DFT results

Formula & Case & Method & Remark & Result \\
\hline
SiI4 adsorbed on bare Mo(110) & coverage 0.89 per nm², reacted: split into Si (on Mo) and 4 × I (on Mo), 4 I-Si bonds opened & r2SCAN+rVV10 & - & adsorption energy contribution from nonlocal vdW correlation -1.17 eV \\
single Cu atom adsorbed on Zr(0001) & - & RPBE & the same calculation in r2SCAN+rVV10 missed its lab check on barriers; the program warned about an electronic state; the slab's magnetism may be an artefact & ΔE_hop, easy direction 0.065 eV \\